Simulation summary

A copper substitutional on gallium (Cu_Ga) in GaP (charge 0, spin 1, about C3v symmetry, nucleus: Cu with 4 P at 2.27 to 2.32 Å, part of the defect and with the most spin) was studied in HSE06 (remark: transition-metal guests' couplings missed their lab check; sensitive to the k-mesh; rough, as it's sensitive to the k-mesh; the orbital term is left out, and may be large), where its axial ⁶³Cu hyperfine coupling b (A∥ = a + 2b) equals -31.5 MHz.

Within PBEsol on HSE06 geometries, the model's 4 O atoms bonded to three Hf and one Zn in the amorphous HfO2 in a stack of a-HfO2/a-InGa3Zn2O8 stack (remark: atoms' shifts narrowly missed their lab check; one small model of the interface) is found to have a mean initial-state O 1s binding-energy shift (relative to the mean line inside the amorphous HfO2) of 0.30 eV, a lowest initial-state O 1s binding-energy shift (relative to the mean line inside the amorphous HfO2) of 0.21 eV and a highest initial-state O 1s binding-energy shift (relative to the mean line inside the amorphous HfO2) of 0.44 eV.